Computed values

Calculations on CoLa₂RaS₅ in #140 with DFT-r2SCAN yield a theoretical least direct gap of 1.39 eV and a theoretical band gap with spin-orbit coupling of 1.22 eV.
Calculations on K₂O₄PtRb in #119 with DFT-HSE06 yield a theoretical least direct gap of 2.06 eV.
With DFT-r2SCAN, we obtain for NiRhSe6 in P-1 a theoretical least direct gap of 0.49 eV.
With DFT-HSE06, we obtain for AsBaHgK in #216 a theoretical least direct gap of 1.55 eV, a theoretical band gap with spin-orbit coupling of 1.03 eV and a theoretical least direct gap with spin-orbit coupling of 1.22 eV.
Calculations on HgPSSe₂ in #2 with DFT-HSE06 yield a theoretical least direct gap of 2.54 eV, a theoretical band gap with spin-orbit coupling of 2.14 eV and a theoretical least direct gap with spin-orbit coupling of 2.54 eV.
Calculations on GaIrO₆Y in #163 with DFT-HSE06 yield a theoretical least direct gap of 1.91 eV.
With DFT-HSE06, we obtain for LaAlGe2O7 in P21/c a theoretical least direct gap of 5.65 eV and a theoretical band gap with spin-orbit coupling of 5.34 eV.
With DFT-HSE06, we obtain for PaRb₂Se₆U₂ in #12 a theoretical least direct gap of 0.99 eV.
With DFT-HSE06, we obtain for Tl2PbPaCl8 in Pmmm a theoretical least direct gap of 3.09 eV.
With DFT-HSE06, we obtain for LiRuF5 in C2/c a theoretical least direct gap of 2.69 eV.
With DFT-HSE06, we obtain for K₃Te₆U₂V in #12 a theoretical least direct gap of 0.62 eV.
With r2SCAN+U, we obtain for GaNp₃O₁₂Tl₂ in #2 a theoretical least direct gap of 1.39 eV and a theoretical band gap with spin-orbit coupling of 1.00 eV.